Simulation summary

Q: What does SCAN give for monoclinic RuPdPt2Ge4 (Pm, no. 6)?
A: The density of states within about 0.2 eV of the Fermi level is 0.198 states/eV per atom.

Q: What does PBE give for Y2ScInN4 (I-4m2) (+4.5% biaxial strain in the (001) plane, other dimensions held)?
A: The mean distance to the nearest neighbour is 2.342 Å, the shortest distance from N to its first shell of neighbours is 2.270 Å and the longest distance from N to its first shell of neighbours is 2.506 Å.